SnSi3CGe3 (space group Cm), -2.25% biaxial strain in the (001) plane by DFT (PBE) → E$_{strain}$ 9.671 meV atom⁻¹, average in-plane normal stress (+ tensile, − compressive) -3.571 GPa
BaCa3 (space group Fm-3m) by PBE+SOC → atomic volume 46.3 Å3/atom